Computed values

Formula & Space group & Case & measured & Functional & Remark & Result \\
\hline
delafossite ScAgO2 & R-3m & - & - & GGA-PBEsol & - & mean atomic volume 13.5 Å³ per atom \\
AuPd$_{3}$ & #139 & point defect V$_{Pd}^{0}$ (site 1 of 2), supercell of 32 atoms & - & GGA-PBEsol & - & mean density of states in a window of roughly ±0.4 eV centred on E$_{F}$ 1.375 states/eV per atom \\
AlAs$_{3}$In$_{2}$ & #186 & - & - & HSEsol & - & theoretical largest gap near E$_{F}$ 0.905 eV; theoretical ε(lowest unoccupied) − ε(highest occupied) 0.905 eV \\
AlGeTe3 & Cmc21 & - & - & HSE & - & theoretical band gap 0.00 eV \\
Cu$_{3}$NbS$_{3}$Se & #160 & point defect Co$_{Cu}$, 1 in every 12 substituted & - & r2SCAN+rVV10 & doubtful: it includes the strain energy of another functional's geometry & substitution energy E$_{sub}$ 0.23 eV \\
V4Cr3Ga & P4/mmm & neutral Cr vacancy (site 1 of 3), 32-atom cell, from the pure elements & - & PET-OMat-S (machine-learned potential) & - & energy of formation 2.50 eV \\
CGaNbTi & #187 & point defect Ti$_{Nb}^{0}$, 32-atom simulation cell, with respect to the elemental phases & - & r²SCAN & - & energy of formation -0.44 eV \\
Ni2AuIn & I-4m2 & (100) surface, 7.6 Å film & - & GGA-PBEsol & - & vacuum work function 4.65 eV \\
In$_{3}$Na$_{4}$RhSe$_{8}$ & #166 & - & - & TPSS & doubtful: it includes the strain energy of another functional's geometry & ΔE$_{mix}$ vs. R$\bar{3}$m NaRhSe$_{2}$ and R$\bar{3}$m NaInSe$_{2}$ 9.336 meV atom⁻¹ \\
Ge$_{2}$IrNi$_{3}$ & #26 & point defect Al$_{Ge}$ (next to 4 Ir and 5 Ni), 1 in every 8 substituted & - & r²SCAN & - & mean density of states in a window of roughly ±0.4 eV centred on E$_{F}$ 0.459 states/eV per atom \\
Ga$_{2}$In$_{5}$Se$_{2}$Te$_{5}$ & #1 & - & - & SOGGA & - & mean density of states in a window of roughly ±0.4 eV centred on E$_{F}$ 0.412 states/eV per atom \\
NbNi$_{4}$P$_{2}$ & #136 & - & - & SOGGA & doubtful: it includes the strain energy of another functional's geometry & E$_{f}$ -0.76 eV/atom \\
AsGa$_{6}$N$_{5}$ & #157 & - & - & r²SCAN & - & K$_{0}$ 161 GPa \\
BiSb$_{2}$ScSe$_{6}$ & - & ultrathin sheet & - & HSE & doubtful & E$_{vac}$ − E$_{CBM}$ 4.38 eV \\
BrN$_{3}$Pb & #62 & (010) face, d$_{slab}$ = 6.3 Å & - & r²SCAN & - & surface energy per unit area 0.25 J m-2 \\
CaO$_{3}$Ti & #148 & (10$\bar{1}$1) face, d$_{slab}$ = 17.4 Å & - & r2SCAN+rVV10 & - & surface energy per unit area 1.25 J m-2 \\
L12 TaCo3 & Pm-3m & Ga substituting for Co, 1 in 24 & - & GGA-PBEsol & - & substitution energy E$_{sub}$ -0.13 eV \\
As$_{2}$Bi$_{4}$La$_{3}$Te$_{2}$Y$_{5}$ & #8 & - & - & optB88-vdW & - & mean density of states in a window of roughly ±0.4 eV centred on E$_{F}$ 0.347 states/eV per atom \\
Pb$_{3}$S$_{4}$Sn & #166 & point defect Sn$_{Pb}^{0}$ (site 1 of 2), supercell of 32 atoms & - & r²SCAN & - & theoretical largest gap near E$_{F}$ 0.312 eV; theoretical ε(lowest unoccupied) − ε(highest occupied) 0.312 eV \\
Cd$_{2}$Ga$_{6}$InSr$_{3}$Zn$_{3}$ & #5 & - & - & GGA-PBEsol & doubtful & ΔE$_{mix}$ vs. Imm2 SrZnInGa$_{2}$ and Imm2 SrZnCdGa$_{2}$ -1.059 meV atom⁻¹ \\
Sn2Si3C4Ge & Imm2 & - & - & SevenNet-0 (machine-learned potential) & without LO-TO splitting & maximum zone-center phonon frequency (no LO-TO splitting) 793 cm⁻¹ \\
LiSe$_{2}$V & #160 & (11$\bar{2}$0) face, d$_{slab}$ = 10.1 Å & - & r²SCAN & - & surface energy per unit area 0.72 J m-2 \\
YScSb2 & - & (001) film, about 8 Å thick ({110} on the underlying cubic axes), with P for the outermost Sb & - & HSEsol & - & E$_{vac}$ − E$_{CBM}$ 3.25 eV \\
SrAg2Zn & R-3m & - & - & r2SCAN-L & - & mean density of states in a window of roughly ±0.2 eV centred on E$_{F}$ 0.445 states/eV per atom; mean Fermi speed 7.565 10⁵ m/s \\
Rh$_{2}$Ru & #164 & (11$\bar{2}$0) face, d$_{slab}$ = 6.7 Å & - & HSE & - & vacuum work function 4.43 eV \\
RuTa$_{6}$W$_{5}$ & #71 & point defect V$_{W}^{0}$ (site 1 of 3), 24-atom simulation cell, with respect to the elemental phases & - & SOGGA & doubtful: it includes the strain energy of another functional's geometry & energy of formation 3.33 eV \\
GeInS$_{3}$ & #12 & - & - & rVV10 & - & lowest zone-center optical phonon frequency (negative if imaginary) 29.97 cm⁻¹ \\
Ti5Se4 & I4/m & Te substituting for Se, 1 in 12 & - & DFT-LDA & doubtful: it includes the strain energy of another functional's geometry & substitution energy E$_{sub}$ 1.13 eV \\
Cu$_{7}$Zn$_{2}$ & #189 & (10$\bar{1}$0) face, d$_{slab}$ = 6.0 Å & - & GAM & - & theoretical band gap 0.00 eV \\
CrF$_{6}$Na & #225 & (001) face, d$_{slab}$ = 12.2 Å & - & r2SCAN+rVV10 & doubtful: the run may have ended in a false, metastable or unconverged electronic or spin state & mean density of states in a window of roughly ±0.2 eV centred on E$_{F}$ 0.329 states/eV per atom \\
YRuSb2 & P4/nmm & (101) surface, 11.8 Å film & - & r²SCAN & - & surface energy per unit area 0.99 J m-2 \\
AlAu & #193 & - & AlAu (β): formation enthalpy = -77.4 kJ/mol & r²SCAN & - & E$_{f}$ -0.34 eV/atom \\